Relaxed structures from a DFT study of Ga on As's site at the As core of the perfect 60° dislocation in GaAs (F-43m)

They can include metastable forms and reference structures, such as a clean host or a free molecule. Learned potentials proposed many of the starting structures, and made any amorphous part.

The defect in the dipole's cell (As287Ga289, charge -1, net moment 1 μB), relaxed in r2SCAN:
576
Lattice="18.9511 -19.7375 -0.8986 22.6495 19.7375 0.508 0 0 16.0337" pbc="T T T"
As 24.822 -0.433 -0.218
As 23.012 -3.707 0.025
Ga 18.325 -2.882 0.019
Ga 25.318 -2.869 0.024
Ga 23.179 -6.169 0.149
As 16.086 -3.75 0.11
As 20.666 -16.867 0.203
Ga 23.055 -16.04 0.21
As 23.203 -13.565 0.234
As 25.609 -10.262 0.232
Ga 20.932 -9.455 0.224
As 20.873 -6.993 0.17
As 27.958 -6.91 0.211
Ga 16.259 -6.193 0.231
As 30.337 -3.428 0.192
Ga 16.138 -16.041 0.259
As 16.286 -13.586 0.319
Ga 25.561 -12.754 0.25
Ga 18.591 -12.746 0.261
As 18.628 -10.288 0.265
Ga 27.955 -9.429 0.275
Ga 30.3 -5.984 0.275
Ga 14.069 -9.482 0.382
As 14.005 -7.059 0.394
Ga 11.594 -3.101 0.408
As 11.003 -0.727 0.396
As 11.787 -10.296 0.501
Ga 32.879 -2.736 0.492
Ga 9.479 -6.46 0.565
As 7.154 -7.084 0.701
As 9.445 -4.106 0.675
As 40.432 -0.442 0.653
As 33.509 -0.318 0.731
Ga 35.923 0.443 0.685
As 36.473 2.864 0.828
Ga 5.16 -2.88 0.87
As 5.624 -0.451 1.041
Ga 1.209 0.434 1.04
Ga 32.145 3.965 0.999
Ga 34.452 7.038 0.952
As 8.816 2.77 1.117
As 29.908 3.106 1.137
As 32.137 6.353 1.05
Ga 29.808 10.256 1.148
Ga 7.999 0.338 1.174
Ga 27.561 7.062 1.232
As 27.516 9.477 1.245
Ga 11.33 3.474 1.296
As 11.318 6.023 1.265
As 25.311 6.18 1.349
Ga 13.653 6.933 1.338
As 13.66 9.455 1.28
Ga 22.973 10.276 1.345
Ga 25.328 13.579 1.329
Ga 25.443 3.738 1.412
As 18.406 6.152 1.412
Ga 20.711 6.98 1.404
As 20.668 9.441 1.374
Ga 16.003 10.276 1.35
As 23.024 12.73 1.371
As 16.064 12.763 1.353
Ga 18.425 13.557 1.392
As 25.492 16.027 1.404
As 16.254 2.835 1.48
As 23.209 2.857 1.508
Ga 18.554 3.686 1.501
As 18.621 16.02 1.451
Ga 20.997 16.86 1.456
As 14.426 -0.528 1.646
Ga 16.665 0.385 1.701
Ga 23.617 0.42 1.743
As 21.362 -0.441 1.766
As 28.274 -0.355 1.78
As 19.514 -3.717 2.041
Ga 21.789 -2.882 1.999
As 26.602 -3.651 2.071
Ga 14.903 -2.932 2.095
Ga 28.948 -2.767 2.126
Ga 30.271 0.905 2.075
Ga 19.558 -16.031 2.215
Ga 22.053 -12.738 2.237
As 22.098 -10.27 2.23
Ga 24.426 -9.447 2.228
As 17.418 -7.014 2.232
As 24.388 -6.971 2.168
Ga 19.695 -6.172 2.167
Ga 26.715 -6.131 2.192
As 17.216 -16.888 2.25
As 19.722 -13.569 2.257
Ga 15.19 -12.734 2.338
As 29.122 -10.297 2.3
Ga 17.486 -9.461 2.274
As 31.477 -6.875 2.31
As 15.203 -10.3 2.369
Ga 12.854 -6.258 2.413
As 12.717 -3.843 2.419
Ga 10.642 -9.524 2.532
Ga 33.856 -6.116 2.453
As 34.016 -3.633 2.503
As 10.603 -7.129 2.585
Ga 36.455 -2.862 2.563
Ga 6.085 -6.202 2.726
Ga 8.512 -3.023 2.661
Ga 9.511 -0.805 2.678
As 36.977 -0.434 2.678
Ga 39.364 0.417 2.668
As 6.214 -3.786 2.815
Ga 32.577 0.728 2.779
Ga 35.473 3.784 2.853
As 35.548 6.205 2.934
As 2.272 -0.424 3.038
As 33.18 3.082 2.972
Ga 4.667 0.4 3.098
As 5.245 2.844 3.103
Ga 7.701 3.65 3.131
Ga 31.001 7.111 3.079
As 30.967 9.51 3.134
Ga 28.764 3.9 3.159
As 7.768 6.14 3.163
As 28.721 6.306 3.219
Ga 10.145 6.916 3.245
As 12.68 2.733 3.34
As 24.114 9.451 3.341
Ga 12.492 10.333 3.262
Ga 26.396 10.302 3.266
As 26.434 12.733 3.31
As 26.599 2.913 3.422
Ga 14.994 3.649 3.439
As 14.888 6.137 3.365
As 21.883 6.159 3.413
Ga 17.211 6.974 3.403
Ga 24.162 7.005 3.358
As 17.183 9.451 3.363
Ga 19.511 10.266 3.378
As 19.572 12.73 3.393
Ga 21.902 13.562 3.386
As 22.096 16.018 3.449
Ga 24.433 16.883 3.428
As 19.766 2.858 3.532
Ga 22.038 3.703 3.497
Ga 13.201 0.272 3.585
Ga 20.159 0.411 3.73
Ga 27.042 0.499 3.732
As 17.901 -0.442 3.751
As 24.821 -0.431 3.791
As 23.012 -3.705 4.033
Ga 18.326 -2.879 4.023
Ga 25.317 -2.867 4.032
As 16.09 -3.754 4.109
As 20.669 -16.868 4.208
Ga 23.059 -16.035 4.199
As 23.203 -13.562 4.24
As 25.61 -10.263 4.244
Ga 20.932 -9.454 4.232
As 20.873 -6.992 4.178
As 27.958 -6.909 4.222
Ga 16.261 -6.195 4.236
Ga 23.178 -6.168 4.157
As 30.336 -3.428 4.201
Ga 16.138 -16.04 4.267
As 16.286 -13.585 4.327
Ga 25.563 -12.755 4.264
Ga 18.591 -12.744 4.268
As 18.628 -10.287 4.273
Ga 27.955 -9.428 4.287
Ga 30.3 -5.983 4.285
Ga 14.071 -9.482 4.387
As 14.007 -7.062 4.393
As 11.186 -0.639 4.442
As 11.789 -10.297 4.51
Ga 11.617 -3.013 4.466
Ga 32.878 -2.736 4.501
Ga 9.467 -6.338 4.616
As 7.162 -7.05 4.714
As 9.428 -3.958 4.698
As 40.434 -0.44 4.664
As 33.508 -0.318 4.74
Ga 35.922 0.443 4.694
Ga 5.187 -2.857 4.827
Ga 8.544 0.37 4.832
As 36.473 2.864 4.837
As 5.877 -0.5 4.994
Ga 1.212 0.43 5.048
Ga 32.144 3.966 5.009
Ga 34.451 7.037 4.96
As 8.928 2.831 5.141
As 29.907 3.106 5.146
As 32.137 6.353 5.059
Ga 27.566 7.074 5.242
Ga 29.818 10.284 5.159
Ga 11.39 3.528 5.293
As 11.345 6.06 5.27
Ga 13.67 6.957 5.344
As 13.669 9.472 5.289
As 27.526 9.493 5.255
Ga 25.336 13.58 5.328
Ga 25.446 3.744 5.421
As 18.409 6.158 5.422
As 25.316 6.187 5.358
Ga 20.714 6.985 5.413
As 20.671 9.444 5.382
Ga 16.011 10.286 5.359
Ga 22.976 10.279 5.353
As 23.03 12.732 5.378
As 16.069 12.771 5.362
Ga 18.429 13.561 5.401
As 25.519 16.023 5.4
As 16.262 2.841 5.489
As 23.211 2.861 5.518
Ga 18.558 3.693 5.511
As 18.625 16.023 5.46
Ga 21.002 16.862 5.465
As 14.508 -0.528 5.64
Ga 16.719 0.397 5.733
As 21.362 -0.437 5.778
As 28.272 -0.354 5.79
Ga 23.618 0.423 5.753
As 19.515 -3.716 6.047
Ga 21.789 -2.878 6.007
As 26.601 -3.65 6.08
Ga 14.931 -2.931 6.104
Ga 28.947 -2.766 6.135
Ga 30.27 0.905 6.085
Ga 19.558 -16.028 6.216
Ga 22.053 -12.738 6.244
As 22.098 -10.269 6.238
Ga 24.426 -9.447 6.238
As 17.418 -7.013 6.24
As 24.387 -6.97 6.177
Ga 19.696 -6.171 6.174
Ga 26.714 -6.13 6.202
As 17.217 -16.888 6.256
As 19.721 -13.567 6.264
Ga 15.19 -12.733 6.345
As 29.122 -10.301 6.311
Ga 17.487 -9.46 6.282
As 31.477 -6.876 6.321
As 15.203 -10.298 6.376
Ga 12.873 -6.275 6.423
As 12.754 -3.868 6.419
Ga 10.642 -9.518 6.534
Ga 33.855 -6.117 6.462
As 34.015 -3.634 6.512
As 10.611 -7.121 6.586
Ga 36.454 -2.863 6.571
Ga 6.081 -6.197 6.743
As 36.976 -0.435 6.686
Ga 39.361 0.417 6.675
As 6.162 -3.77 6.828
Ga 8.463 -3.052 6.757
Ga 32.576 0.728 6.787
Ga 35.473 3.784 6.861
As 35.548 6.205 6.941
As 2.326 -0.429 7.02
Ga 4.755 0.386 6.976
As 33.18 3.082 6.981
As 9.088 -0.681 7.057
As 5.252 2.84 7.085
Ga 7.692 3.624 7.13
Ga 31.001 7.115 7.086
As 30.968 9.514 7.141
Ga 28.764 3.903 7.168
As 7.774 6.123 7.171
As 28.722 6.309 7.228
As 12.676 2.716 7.333
Ga 10.148 6.908 7.253
As 24.117 9.456 7.349
Ga 12.491 10.331 7.273
Ga 26.399 10.308 7.276
As 26.431 12.741 7.321
As 26.599 2.915 7.431
Ga 14.99 3.639 7.449
As 14.884 6.13 7.371
As 21.886 6.162 7.422
Ga 17.208 6.971 7.412
Ga 24.164 7.009 7.367
As 17.183 9.449 7.372
Ga 19.511 10.266 7.387
As 19.575 12.73 7.401
Ga 21.907 13.564 7.391
Ga 24.454 16.885 7.417
Ga 13.138 0.236 7.481
As 19.768 2.861 7.542
Ga 22.04 3.707 7.507
As 22.11 16.019 7.453
Ga 27.04 0.5 7.741
As 17.921 -0.443 7.778
As 24.819 -0.429 7.802
Ga 20.172 0.416 7.752
As 23.011 -3.702 8.041
Ga 18.337 -2.882 8.036
Ga 25.317 -2.865 8.041
As 16.101 -3.754 8.124
As 20.671 -16.869 8.207
Ga 23.06 -16.046 8.192
As 23.205 -13.57 8.242
Ga 20.932 -9.452 8.239
As 20.873 -6.99 8.186
As 27.957 -6.912 8.231
Ga 16.268 -6.195 8.248
Ga 23.177 -6.165 8.165
As 30.335 -3.429 8.209
Ga 16.138 -16.04 8.273
As 16.286 -13.585 8.333
Ga 25.564 -12.762 8.266
Ga 18.59 -12.743 8.275
As 18.628 -10.286 8.281
As 25.61 -10.267 8.251
Ga 27.954 -9.431 8.295
Ga 30.299 -5.985 8.294
Ga 14.075 -9.487 8.399
As 14.016 -7.068 8.408
Ga 11.644 -3.03 8.435
As 11.13 -0.662 8.425
As 11.789 -10.293 8.513
Ga 32.876 -2.737 8.509
Ga 9.473 -6.36 8.614
As 7.162 -7.052 8.723
As 9.458 -3.977 8.723
As 40.447 -0.443 8.66
As 33.507 -0.319 8.748
Ga 35.919 0.441 8.7
As 36.475 2.861 8.842
Ga 5.181 -2.863 8.863
Ga 1.234 0.429 9.024
Ga 32.145 3.966 9.016
Ga 34.451 7.039 8.966
As 5.729 -0.446 9.053
Ga 8.158 0.328 9.059
As 32.137 6.354 9.066
As 8.837 2.747 9.155
As 29.908 3.107 9.154
Ga 29.818 10.28 9.167
Ga 11.36 3.45 9.296
As 11.32 6.007 9.277
Ga 27.566 7.074 9.25
As 13.658 9.45 9.297
As 27.526 9.492 9.264
Ga 25.336 13.587 9.341
Ga 25.446 3.744 9.43
As 18.406 6.154 9.43
As 25.316 6.188 9.367
Ga 13.652 6.926 9.35
Ga 20.712 6.983 9.422
As 20.671 9.444 9.391
Ga 16.002 10.274 9.367
Ga 22.976 10.281 9.361
As 23.03 12.735 9.387
As 16.064 12.762 9.37
Ga 18.426 13.556 9.408
As 25.508 16.037 9.417
As 16.253 2.835 9.498
As 23.211 2.861 9.527
Ga 18.552 3.687 9.52
As 18.625 16.019 9.466
Ga 21.004 16.861 9.465
As 14.442 -0.54 9.618
Ga 16.67 0.385 9.723
As 21.364 -0.438 9.798
As 28.274 -0.354 9.797
Ga 23.619 0.424 9.768
Ga 21.792 -2.879 10.02
As 19.519 -3.716 10.062
As 26.602 -3.65 10.089
Ga 14.927 -2.927 10.109
Ga 28.947 -2.766 10.143
Ga 30.272 0.904 10.089
Ga 19.558 -16.03 10.22
Ga 22.052 -12.741 10.246
As 22.098 -10.271 10.243
Ga 24.423 -9.443 10.241
As 24.386 -6.968 10.183
Ga 19.699 -6.172 10.186
Ga 26.714 -6.13 10.209
As 17.217 -16.889 10.262
As 19.72 -13.569 10.27
As 29.119 -10.315 10.317
Ga 17.489 -9.461 10.292
As 17.422 -7.013 10.252
As 31.475 -6.884 10.328
Ga 15.193 -12.737 10.354
As 15.208 -10.304 10.385
Ga 12.87 -6.272 10.426
As 12.747 -3.861 10.419
Ga 10.642 -9.523 10.538
Ga 33.853 -6.121 10.47
As 34.015 -3.637 10.518
As 10.611 -7.125 10.591
Ga 36.454 -2.865 10.576
As 36.978 -0.436 10.69
Ga 39.365 0.415 10.671
Ga 6.077 -6.209 10.753
Ga 8.462 -3.097 10.78
Ga 32.577 0.727 10.795
As 6.158 -3.779 10.851
Ga 35.476 3.779 10.866
As 35.552 6.199 10.943
As 2.276 -0.421 11.039
As 33.182 3.081 10.987
As 9.047 -0.729 11.106
Ga 4.659 0.426 11.055
As 5.218 2.857 11.11
Ga 31.002 7.112 11.094
As 30.968 9.511 11.149
Ga 7.665 3.617 11.152
Ga 28.765 3.902 11.176
As 7.764 6.114 11.179
As 28.723 6.308 11.236
As 12.663 2.7 11.35
Ga 10.141 6.889 11.26
Ga 12.487 10.321 11.28
Ga 26.397 10.303 11.285
As 26.427 12.737 11.33
As 26.6 2.914 11.439
As 14.876 6.122 11.38
As 21.882 6.158 11.431
Ga 17.203 6.964 11.42
Ga 24.161 7.006 11.375
As 17.178 9.443 11.38
As 24.114 9.454 11.358
Ga 19.507 10.262 11.394
As 19.571 12.727 11.409
Ga 21.901 13.561 11.401
Ga 24.434 16.884 11.435
Ga 13.14 0.228 11.51
Ga 14.98 3.633 11.456
Ga 22.036 3.702 11.516
As 22.096 16.018 11.462
As 19.762 2.857 11.55
Ga 27.044 0.499 11.75
As 17.879 -0.445 11.781
As 24.824 -0.431 11.812
Ga 20.143 0.41 11.758
Ga 18.328 -2.88 12.044
As 16.091 -3.749 12.134
As 23.013 -3.705 12.052
Ga 25.319 -2.867 12.051
As 20.658 -16.866 12.221
Ga 23.04 -16.028 12.22
Ga 20.933 -9.457 12.248
As 20.874 -6.994 12.196
As 27.958 -6.913 12.237
Ga 23.179 -6.168 12.174
As 30.336 -3.43 12.217
Ga 16.141 -16.042 12.282
As 16.287 -13.587 12.345
As 23.198 -13.558 12.253
Ga 18.592 -12.746 12.284
Ga 25.557 -12.749 12.27
As 18.628 -10.289 12.291
As 25.607 -10.259 12.253
Ga 27.954 -9.433 12.3
Ga 16.265 -6.192 12.256
Ga 30.299 -5.986 12.3
Ga 14.076 -9.49 12.403
As 14.015 -7.069 12.41
Ga 11.636 -3.034 12.442
As 11.12 -0.662 12.443
As 11.796 -10.312 12.508
Ga 32.879 -2.737 12.516
Ga 9.472 -6.381 12.624
As 7.159 -7.06 12.733
As 9.46 -3.999 12.743
As 40.424 -0.442 12.671
Ga 35.925 0.442 12.707
As 33.51 -0.319 12.755
Ga 5.163 -2.867 12.882
As 36.475 2.864 12.852
Ga 1.195 0.436 13.046
Ga 32.145 3.963 13.023
Ga 34.456 7.025 12.967
As 5.692 -0.449 13.072
Ga 8.124 0.308 13.09
As 32.139 6.35 13.073
As 8.817 2.732 13.167
As 29.909 3.103 13.161
Ga 29.817 10.273 13.176
Ga 11.339 3.435 13.309
As 11.314 5.997 13.289
Ga 27.564 7.07 13.258
As 13.655 9.444 13.306
As 27.524 9.488 13.272
Ga 25.445 3.741 13.437
As 18.401 6.148 13.438
As 25.315 6.185 13.375
Ga 13.647 6.919 13.361
Ga 20.707 6.978 13.43
As 20.667 9.439 13.399
Ga 16 10.269 13.376
Ga 22.972 10.277 13.37
As 23.025 12.732 13.395
As 16.062 12.758 13.378
Ga 18.423 13.554 13.417
Ga 25.33 13.582 13.352
As 25.495 16.032 13.426
As 16.242 2.831 13.507
As 23.21 2.859 13.534
Ga 18.545 3.681 13.529
As 18.619 16.017 13.475
Ga 20.995 16.859 13.477
As 14.387 -0.535 13.678
Ga 16.636 0.379 13.74
As 21.359 -0.441 13.796
As 28.275 -0.356 13.806
Ga 23.615 0.421 13.77
Ga 21.788 -2.881 14.027
As 19.513 -3.717 14.068
As 26.603 -3.652 14.097
Ga 14.92 -2.926 14.124
Ga 30.274 0.902 14.097
Ga 19.557 -16.031 14.24
As 24.388 -6.971 14.193
Ga 19.696 -6.173 14.193
Ga 26.715 -6.132 14.217
Ga 28.949 -2.768 14.151
As 17.216 -16.889 14.275
As 19.721 -13.569 14.282
Ga 22.052 -12.74 14.264
As 22.098 -10.271 14.255
As 29.12 -10.309 14.324
Ga 17.486 -9.461 14.301
Ga 24.425 -9.447 14.252
As 17.417 -7.013 14.261
As 31.476 -6.88 14.335
Ga 15.191 -12.734 14.363
As 15.203 -10.299 14.397
Ga 12.87 -6.282 14.431
As 12.745 -3.87 14.421
Ga 10.651 -9.562 14.533
Ga 33.854 -6.12 14.478
As 34.015 -3.636 14.527
As 10.627 -7.175 14.575
Ga 36.453 -2.864 14.587
As 36.976 -0.435 14.702
Ga 39.362 0.416 14.691
Ga 6.069 -6.222 14.763
Ga 8.441 -3.127 14.792
Ga 32.58 0.728 14.803
As 6.136 -3.795 14.861
Ga 35.475 3.784 14.877
As 2.25 -0.421 15.045
As 33.181 3.083 14.997
As 35.548 6.206 14.958
Ga 4.622 0.435 15.066
As 5.215 2.861 15.12
Ga 31 7.103 15.101
As 8.892 -0.739 15.162
Ga 7.658 3.647 15.158
Ga 28.764 3.896 15.183
As 7.759 6.138 15.176
As 28.72 6.301 15.243
As 30.968 9.5 15.155
Ga 10.139 6.898 15.267
Ga 12.488 10.325 15.288
Ga 26.392 10.297 15.293
As 26.419 12.73 15.34
As 12.645 2.706 15.378
As 26.599 2.911 15.447
As 14.872 6.117 15.392
As 21.881 6.156 15.438
Ga 17.201 6.961 15.429
Ga 24.16 7.002 15.383
As 17.177 9.44 15.389
As 24.11 9.449 15.366
Ga 19.506 10.26 15.403
As 19.569 12.725 15.418
Ga 21.899 13.559 15.41
Ga 24.43 16.881 15.449
Ga 14.977 3.627 15.471
Ga 22.036 3.701 15.522
As 22.092 16.016 15.472
Ga 13.106 0.249 15.613
As 19.763 2.856 15.556
As 17.89 -0.447 15.777
Ga 20.15 0.409 15.758
Ga 27.042 0.497 15.756
